Simulation summary

formula & symmetry & system & functional & remark & result \\
\hline
GeSi2O6 & C222 & +2% biaxial strain in the (010) plane & HSE06@PBE & - & calculated E$_g$ (direct) 6.501 eV \\
Ga$_2$TeSe & P3m1 & +1.6% (0001) biaxial strain & PBE+D3(BJ) & - & volume 27.6 Å3/atom \\
Li$_2$PbSn & P4/mmm & [110] axis strained uniaxially by -3% & DFT (PBE) & without LO-TO splitting & ω$_{max}$(Γ) 284 cm^-1 \\
spinel Y2CdS4 & Fd-3m & +0.5% biaxial strain in the (001) plane & DFT (PBEsol) & - & harmonic mean of the directional hole effective masses 0.486 m_0; E$_{strain}$ 0.278 meV/atom; mean in-plane stress σ$_∥$ (positive = tensile) 0.362 GPa \\